DFT results

LaB2O4F in No. 61
functional: DFT-r2SCAN
crystallographic density D_x: 4.23 g/cm^3
signed distance to the hull of all other phases (positive above): 17 meV per atom
cohesive energy E_c: 6.79 eV per atom

LuBi3O6 in No. 206
functional: DFT-r2SCAN
crystallographic density D_x: 9.18 g/cm^3
signed distance to the hull of all other phases (positive above): 97 meV per atom
cohesive energy E_c: 4.65 eV per atom

TiWCu in P4/nmm
functional: DFT-r2SCAN
crystallographic density D_x: 11.23 g/cm^3
signed distance to the hull of all other phases (positive above): -7 meV per atom
cohesive energy E_c: 5.64 eV per atom
electronic density of states at the Fermi level N(E_F): 0.50 per eV per atom

Pd5InAl2 in No. 65
functional: DFT-r2SCAN
crystallographic density D_x: 9.56 g/cm^3
signed distance to the hull of all other phases (positive above): 69 meV per atom
cohesive energy E_c: 4.46 eV per atom
electronic density of states at the Fermi level N(E_F): 0.33 per eV per atom

Ga2Te3 in No. 44
functional: DFT-r2SCAN
crystallographic density D_x: 5.37 g/cm^3
signed distance to the hull of all other phases (positive above): 10 meV per atom
cohesive energy E_c: 2.88 eV per atom
measured: Ga2Te3 (F-43m): cohesive energy = 3.04 eV per atom (heats of formation); Ga2Te3 (cubic, F-43m): density = 5.57 g/cm³ (298 K)

ZrV47N24 in No. 8
functional: DFT-r2SCAN
crystallographic density D_x: 6.23 g/cm^3
signed distance to the hull of all other phases (positive above): 17 meV per atom
cohesive energy E_c: 5.81 eV per atom
electronic density of states at the Fermi level N(E_F): 0.50 per eV per atom

MnSn3 in No. 2
functional: DFT-r2SCAN
crystallographic density D_x: 7.05 g/cm^3
signed distance to the hull of all other phases (positive above): 127 meV per atom
cohesive energy E_c: 3.15 eV per atom
electronic density of states at the Fermi level N(E_F): 0.48 per eV per atom

SmNi2Zn9 in No. 141
functional: DFT-r2SCAN
crystallographic density D_x: 8.10 g/cm^3
signed distance to the hull of all other phases (positive above): -8 meV per atom
electronic density of states at the Fermi level N(E_F): 0.57 per eV per atom